Simulation summary

Cp adsorbed on Si-terminated Mo5Si3(110) was studied in r2SCAN+rVV10//rev-vdW-DF2 (remark: the same calculation in rev-vdW-DF2 missed its lab check), where its formation energy referenced to gas-phase CH4 and H2 equals 5.90 eV.
Within LDA on r2SCAN+rVV10 geometries, a short-circuited CoAl/PbTiO3/CoAl (001) heterostructure with Co-terminated CoAl and with PbTiO3 in the tetragonal P4mm phase (16 cation planes thick, ending in TiO2 below and PbO above, CsCl-type CoAl strained to fit the film, abrupt single-domain model, at the top electrode) (remark: the same calculation in r2SCAN+rVV10 missed its lab check; carriers spilled into the film in r2SCAN+rVV10, so barriers and fields reflect a pinned band edge, not the interface; sensitive to spin; includes any change in the interface's bonding) is found to have a change in the interfacial barrier E_C − E_F on ferroelectric switching (P away from minus toward the electrode) of 0.71 eV.
Within PBEsol on HSE06 geometries, a substitutional aluminum impurity at the titanium site complexed with a substitutional fluorine impurity at the oxygen site (Al_Ti–F_O) in rutile TiO2 [P42/mnm, #136] (charge +1, spin 1/2, about C1 symmetry, nucleus: Al with 5 O at 1.85 to 1.94 Å and 1 F at 1.92 Å, part of the defect, 1.94 Å from the atom with the most spin) (remark: the isotropic part lacks core polarization) is found to have a ²⁷Al Fermi contact coupling A_iso of -16.1 MHz and a ²⁷Al dipolar hyperfine coupling b (A_∥ = a_iso + 2b) of 0.69 MHz.
an extra Ir atom in amorphous Hf2Si2O5N2 (charge +3, mean over cells' lowest sites) was studied in r2SCAN (remark: this method missed its lab check; a learned potential made the glass), where its nearest-neighbour distance from Ir equals 2.02 Å.
Within r2SCAN on r2SCAN+rVV10 geometries, one N2 molecule in B- and P-doped silica glass with B:P:Si = 3:2:14 (simulated as Si28B6P4O75) (at one cell's bottleneck, in a ring of 5 Si, 3 B, 2 P and 10 O atoms, centred 1.99 Å from the nearest atom of the undisturbed glass, closest contact N to B 2.56 Å) (remark: not checked against measurements; the glass is a bond-switching model) is found to have a permeation barrier (highest point on the lowest-barrier path through the glass, relative to the free gas) of 1.19 eV and an E_TS − E_min for diffusion (TS: highest point of the easiest path through the glass, min: lowest-energy site) of 1.19 eV.
Within r2SCAN-D4/SMD//B3LYP-D4, the aqueous cleavage of the Sn-O bond of Sn(OH)3-OSn(OH)2CH3 (a cluster model of a tin-oxo resist) by H3PO4 (3 further explicit waters, etchant at 1 mol/L, a path on which the metal first binds the new group) (remark: this method missed its lab check; the change with temperature is unreliable; rough, as its top isn't a saddle; the metal has fewer neighbors than in many solids, so may react far more easily than its film; the metal may hold too few waters; ωB97M-V's barriers on metals are below measured ones; forms with a further bridge, which can be much lower, were left out) is found to have a log10(k_Eyring/s⁻¹) per bond at 80 °C with 1 mol/L etchant of 6.6 and a log10(k_Eyring/s⁻¹) per bond at 160 °C with 1 mol/L etchant of 7.7.
Within RPBE, fcc Cu Σ5(310)[001] STGB (Ta on a host site at the boundary) (one Ta per 0.20 nm² of grain boundary, 0 K tensile test along the boundary normal without Poisson contraction, 40-site bicrystal, smallest width 3.6 Å, boundary separation 12 Å, strain referenced to the pristine bicrystal length, tensile positive) is found to have a normal component of stress at 0% extension of -0.6 GPa, a normal component of stress at 3% extension of 3.8 GPa, a normal component of stress at 6% extension of 7.7 GPa, a normal component of stress at 9% extension of 10.8 GPa, a normal component of stress at 12% extension of 13.2 GPa and a normal component of stress at 15% extension of 14.8 GPa.
Within r2SCAN+rVV10 on rescaled r2SCAN geometries, Ar trapped at a vacancy of N in HfN [Fm-3m] (remark: not checked against measurements; the small cell strains the interstitial, raising its energy) is found to have a log10 of the vacancy concentration per host atom required to trap 50% of the Ar at 100 °C of -52.8, a log10 of the vacancy concentration per host atom required to trap 50% of the Ar at 400 °C of -29.2 and a log10 of the vacancy concentration per host atom required to trap 50% of the Ar at 800 °C of -18.3.
Zr(NEtMe)4 adsorbed on fluorinated bixbyite Y2O3(111), with 3.1 bridging F per nm² (molecular adsorption, coverage 0.52 nm⁻²) was studied in RPBE-D3//r2SCAN+rVV10 (remark: not checked against measurements), where its adsorption energy E_ads (negative = exothermic) equals -1.86 eV.
Within r2SCAN-D4/SMD//B3LYP-D4, the wet-etch scission of the Si-N bond in the silicon oxynitride cluster Si(OSiH3)(NH2)2-NHSiH3 by 2 × HF (associative route in 1 M pre-associated etchant with 3 extra explicit solvent waters, an alternative to the lowest-lying route located) (remark: this method missed its lab check; ωB97M-V's Si-N barriers are far below those from measured etch rates) is found to have a free energy of activation ΔG_act (25 °C, max. rise from reactants or any prior minimum) of 50.3 kJ/mol.
an intermediate in the gas-phase ligand-exchange reaction IrCl(CO)3 + Si2H6 → IrH(CO)3 + SiH3SiH2Cl (singlet state, reacting bonds present: old Ir–Cl and new Ir–H only) was studied in ωB97M-V//ωB97X-D3(BJ) (remark: not checked against measurements), where its ΔH(298 K) relative to separated reactants equals -67.7 kJ/mol.
Within r2SCAN on HSE06 geometries, Nb on Hf's site next to interstitial N in monoclinic HfO2 [P21/c] (charge +1, spin 1/2, about C1 symmetry, nucleus: Hf with 6 O at 2.03 to 2.24 Å and 1 N at 2.21 Å, 2.21 Å from the atom with the most spin) (remark: hardly checked against measurements for such a metal; this charge is never the stable one; the isotropic part lacks core polarization) is found to have a ¹⁷⁷Hf isotropic hyperfine parameter a_iso of 5.70 MHz and a ¹⁷⁷Hf anisotropic hyperfine parameter b (A∥ = a + 2b) of 1.35 MHz.
gaseous SeO2(OH) (name: hydroxodioxoselenium) was studied in G0W0@ωB97X-D3(BJ)//ωB97X-D3(BJ) (remark: not checked against measurements), where its E_B of occupied level 1 (numbered from the HOMO, degenerate levels grouped) equals 11.4 eV, its E_B of occupied level 2 (numbered from the HOMO, degenerate levels grouped) equals 11.8 eV, its E_B of occupied level 3 (numbered from the HOMO, degenerate levels grouped) equals 12.2 eV, its E_B of occupied level 4 (numbered from the HOMO, degenerate levels grouped) equals 12.4 eV, its E_B of occupied level 5 (numbered from the HOMO, degenerate levels grouped) equals 12.9 eV and its E_B of occupied level 6 (numbered from the HOMO, degenerate levels grouped) equals 13.2 eV.
heavily doped GaP (F-43m) with 1.56% substitution of Ga by Mg ([Mg] = 3.9×10²⁰ cm⁻³) (neutral dopants arranged periodically, cell fixed to the undoped r2SCAN cell) was studied in r2SCAN (remark: not checked against measurements), where its SOC-induced change in E_VBM − E_F (undoped host, rigid-band approximation, same hole concentration) equals 0.026 eV.
vacant O site in amorphous In–Mg oxide (In:Mg = 5:1) (mean for 5 oxygen sites, each surrounded by 4 In) was studied in HSE06 (remark: a learned potential made the glass; probably too shallow; leaves out levels buried in the valence band; some of its traps are shallow in r2SCAN, and may ionise in a larger cell), where its occupied defect-state KS energy minus CBM energy, charge 0 equals -0.57 eV.
Within r2SCAN+rVV10, an isolated Na adatom on Ti(0001) (remark: this method missed its lab check on metal adatoms) is found to have an adsorption energy relative to the free atom (negative = bound) of -1.820 eV.
Within optB88-vdW//rev-vdW-DF2, the reaction AlH3Cl* → AlH2Cl* + H* on Al/Cu-terminated η2-CuAl(001) (axes b < c < a) (remark: this method puts whole depositions too far uphill) is found to have an energy of reaction with all species adsorbed separately of 0.22 eV.
Within r2SCAN+rVV10//rev-vdW-DF2, CH2CH2OH adsorbed on Rh(111) precovered with 2.5 Me-amd per nm² (1.57 nm² cell, Me-amd: N,N'-dimethylacetamidinate) (remark: the same calculation in rev-vdW-DF2 missed its lab check on clean surfaces; the slab's lower magnetic state isn't used) is found to have an energy of formation from CH4(g), H2O(g) and H2(g) of 1.48 eV.
InAlP2 (P-4m2) with Si on 12.5% of the Al sites (1.4×10²¹ cm⁻³) (ordered alloy, periodic array of neutral dopants, at the undoped r2SCAN lattice, no spin-orbit coupling) was studied in LAK on r2SCAN geometries (remark: the same calculation in HSE06 missed its lab check; the Fermi level is uncertain; the sampled k-points may miss some valleys), where its Fermi energy referenced to the VBM equals 2.552 eV.
Within LC-ωPBE-D3(BJ)/SMD//B3LYP-D4, the breaking by OH⁻ in the presence of N(CH3)4⁺, in water, of the Si-Si bond of an edge Si(OH)F-Si on a ten-atom silicon cage capped with H (a (100)-face cluster model of silicon) (3 additional explicit water molecules, 1 M preassociated etchant, associative pathway) (remark: this method missed its lab check) is found to have a free energy of activation ΔG_act (25 °C, max. rise from reactants or any prior minimum) of 57.1 kJ/mol and a per-bond log10 TST rate (rate in s⁻¹) for 1 M preassociated etchant at T = 25 °C of 2.8.
the bond-breaking step HCHO* → CH2* + O* on chlorine-precovered iridium (111), 7.8 Cl nm⁻² (surface cell area 1.03 nm²) was studied in RPBE//rev-vdW-DF2 (remark: the layer rearranges into a higher form than its reference, and a lower one may exist; the barrier may be too high, as the path starts above the reactants' lowest state; the search may have missed a lower arrangement of the layer; a lower path, on which other bonds change too, may exist), where its reverse E_a relative to isolated adsorbed products equals 1.48 eV.
a regular Si-Si bond plus N near the SiO2-on-Si(001) interface (0.2 Å from interface 2 on the amorphous SiO2 side) was studied in HSE06 (remark: one site in one model; its rebonding leaves an atom further out short of a bond; this method missed its lab check), where its 0/-1 trap level above the silicon valence band edge equals 1.03 eV.
Within PBEsol, the band of the O-H stretch of OH bonded to two Zn (one mode per cell) at the reacting site before the step O-H* + TiCl4 → O-TiCl3* + HCl on amorphous InGaZnO4 surface model (OH coverage = 6.9 nm⁻²) (cell area 1.2 nm²) (remark: one small patch, and a learned potential made the glass) is found to have an avg. bond length (stretching bonds) of 0.976 Å.
A substitutional sulfur impurity at the phosphorus site complexed with the hydrogen interstitial (S_P–H_i) in InP (charge 0, atom: S with 4 In at 2.58 to 3.20 Å, part of the defect) was studied in PBEsol ΔSCF on r2SCAN geometries (remark: such values missed their lab check, which had only other elements; one k-point can split like atoms by about 0.3 eV), where its S 2p core-level binding energy shift relative to substitutional S on the P site in charge state +1 equals -0.56 eV.